Computed values

Mg4CI4 (I4/mmm) was studied in PBEsol, where its theoretical band gap Eg equals 0.3 eV.
cubic CaO3Zr (Pm-3m) was studied in HSE06@PBE, where its theoretical band gap Eg equals 5.2 eV.